Simulation summary

ordered LiMg0.5Hg0.5I3 in #146
functional: r²SCAN+rVV10
hull distance: 35 meV atom⁻¹
E_coh per atom: 2.43 eV atom⁻¹
ρ_calc: 5.04 g/cc
E_form (SOC): -0.965 eV atom⁻¹

TlFeTiS3 in #2
functional: DFT (r2SCAN)
hull distance: 0.0 meV atom⁻¹
E_coh per atom: 4.40 eV atom⁻¹
ρ_calc: 5.28 g/cc
E_form (SOC): -0.986 eV atom⁻¹